We ran r2SCAN+rVV10 on Cs2LiFeCl6 (Fm-3m) (remark: not the ground state; doubtful: it includes the strain energy of another functional's geometry) and found that its formation energy is -1.90 eV per atom.
We ran PBEsol on Cr substituting for Ru (site 1 of 2) in PbSnRu2O6 (R3) (1 in 6) and found that its density of states within about 0.4 eV of the Fermi level is 0.604 states/eV per atom, its spin polarisation near the Fermi level is 19.27 %, its net spin moment of the cell is 0.314 μB and its largest spin moment on one atom is 2.108 μB.
When substitutional Ta on the Ti site (TaTi) in TiPtNiZn (I-4m2, no. 119) (1 in 8) is calculated with r²SCAN, the substitution energy is 1.10 eV.
We ran r2SCAN+SOC on neutral Pd on the Ge site (PdGe) (4-fold site) in Ba2Pd4AuGe3 (P-4m2, no. 115) (30-atom cell, from the pure elements) (remark: doubtful: it includes the strain energy of another functional's geometry) and found that its formation energy is -0.17 eV.
When the (110) surface plane of MgHf2In3 (P4/mmm, no. 123) (6.6 Å film) is calculated with PBEsol, the work function is 4.04 eV.
We ran PBEsol on BaSeAsPO8 (Cm, no. 8) (remark: doubtful: the cell and its end members may not have kept one structure) and found that its energy of mixing from BaSeP2O8 and BaSeAs2O8 in the C2/m structure is 2.634 meV/atom.
We ran PBEsol on a neutral As vacancy (site 3 of 4) in Ga2AlAs3 (R3) (48-atom cell) (remark: doubtful) and found that its net spin moment of the cell is 0.164 μB and its largest spin moment on one atom is 0.012 μB.
When substitutional Ta on the Zr site (Ta_Zr) in Zr2V3Cr (R-3m, no. 166) (1 in 8) is calculated with HSE06, the substitution energy is -0.50 eV.
When substitutional Ti on the Ca site (TiCa) in CaPd6Bi (P4/mmm, no. 123) (1 in 4) is calculated with PBEsol (remark: doubtful), the substitution energy is -0.77 eV.
When CaAg2SnS4 (I-42m, no. 121) is calculated with PBEsol, the volume is 24.7 Å³ per atom.
When an atomically thin sheet of ScSbSe2Te (Cm, no. 8) (2 layers) is calculated with rVV10, the cleavage energy is 0.40 J/m².
When the (010) surface plane of SrGaBi (Pnma, no. 62) (9.7 Å film) is calculated with vdW-DF3-opt1 (remark: doubtful: it includes the strain energy of another functional's geometry), the surface energy is 0.71 J/m².
When the (100) surface plane of TiCuGeSi (P4/nmm, no. 129) (5.4 Å film) is calculated with r2SCAN+rVV10, the surface energy is 2.18 J/m².
We ran N12 on the (11-20) surface plane of CoWP2 (P6_3/mmc, no. 194) (6.5 Å film) and found that its work function is 4.71 eV.
We ran r²SCAN on Ce2CuPtIn (Pmc2_1, no. 26) and found that its formation energy is -0.69 eV per atom.
When the (100) surface of Au2GeBi2 (P-1) (7.9 Å film) is calculated with LDA, the work function is 4.25 eV.